First-principles data

Q: What does r²SCAN+rVV10 give for the etch step (*Ge)2(*GeH)GeF + HF(g) + H2O(g) → (*Ge)2GeF2 + *GeH2 + H2O(g) (HF breaking the Ge-Ge dimer bond, with H2O as the proton's relay) on H-terminated Ge(100)-(2×1) (one H per dimer atom) (1.28 nm² cell)?
A: The Ge-F distance at the transition state (a bond that the reaction forms) is 1.92 Å, the O-H distance at the transition state (a bond that the reaction forms) is 1.13 Å, the Ge-H distance at the transition state (a bond that the reaction forms) is 2.42 Å, the scissile F–H bond length in the transition structure is 1.22 Å, the scissile O–H bond length in the transition structure is 0.99 Å and the scissile Ge–Ge bond length in the transition-state geometry is 3.29 Å.

Q: What does r2SCAN give for an O atom (bonded to 2 Ga and 1 Zn at 1.82 to 2.07 Å) in amorphous 1:2:1 indium-gallium-zinc oxide (defect-free, quenched sample 1) (remark: such values missed their lab check; a learned potential made the glass)?
A: The C_Q(¹⁷O) is 5.56 MHz and the quadrupole asymmetry parameter η is 0.85.

Task: estimate the ωB97M-V without VV10//ωB97X-D3(BJ) result for gaseous NbO2Cl (name: chlorodioxoniobium) (remark: not checked against measurements).
Answer: isotropic static electronic polarizability 8.12 Å^3

Q: What does HSE06 on r²SCAN geometries give for β-Ga2O3 (C2/m) with substitutional W_Ga at a concentration of 1.6×10²¹ cm⁻³ (4.17% of Ga sites) (periodic array of neutral dopants, site beside 6 O, at the undoped r2SCAN lattice, site symmetry m, no spin-orbit coupling) (remark: not checked against measurements)?
A: The theoretical mean energy of the lowest majority-spin W d level in the gap (above the valence band edge) is 3.45 eV, the theoretical bottom of the lowest majority-spin W d level in the gap (above the valence band edge) is 3.41 eV, the theoretical top of the lowest majority-spin W d level in the gap (above the valence band edge) is 3.49 eV, the filling of the lowest majority-spin W d level in the gap is 100 % and the share on W of the lowest majority-spin W d level in the gap is 80 %.

Task: estimate the HISS result for an interstitial O2 molecule in amorphous In-Zn oxide (In:Zn = 1:1) (at a site beside a void where it rests at charge -1 as a superoxide ion, with O bonded to Zn at 1.99 Å, Zn at 2.09 Å, and O bonded to Zn at 2.32 Å, In at 2.41 Å) (remark: a learned potential made the glass; not checked against measurements, and a related check on crystals missed; one site in one model; includes a lasting rearrangement of the glass).
Answer: transition level ε(-/2-) measured down from the CBM 1.54 eV

Q: What does transition-state theory on optB88-vdW//r²SCAN+rVV10 (no better than guessing on published processes) give for the initial uptake of MoCl5 after the inhibitor pyridine (100 Pa; a full layer wherever it stays) on bare Mo(110) versus hydroxylated monoclinic ZrO2(-111), with 4.5 bridging OH per nm² (precursor at 10 Pa) (remark: r2SCAN+rVV10 missed its lab check on sticking probabilities; first steps on ideal surfaces, not a film's selectivity; the limits are for a further step that takes 1 s or no time; this approach missed its lab check on selectivity; uptake on Mo(110) may be too high; uptake on ZrO2 may be too high)?
A: The minimum log10 ratio of the uptake rate on Mo(110) to that on ZrO2 at 400 °C is -6.7, the minimum log10 ratio of the uptake rate on Mo(110) to that on ZrO2 at 550 °C is -8.7, the upper limit of the common logarithm of the uptake rate on Mo(110) divided by that on ZrO2, 400 °C is 0.0 and the upper limit of the common logarithm of the uptake rate on Mo(110) divided by that on ZrO2, 550 °C is 0.0.

Task: estimate the B2GP-PLYP-D3(BJ)//ωB97X-D3(BJ) result for the gas-phase dissociative ionization e⁻ + Zn(dmae)2 → Zn(dmae) + dmae⁺ (rearranged) + 2 e⁻ (dmae: 2-dimethylaminoethoxo) (remark: not checked against measurements).
Answer: 0 K thermochemical threshold energy 9.10 eV

Task: estimate the ωB97M-V//ωB97X-D3(BJ) result for the gas-phase DEA reaction TaFCl3 + e⁻ → TaCl3 + F⁻ (remark: not checked against measurements; a ground state's spin is unsure; spin-contaminated).
Answer: 0 K thermochemical threshold energy 2.46 eV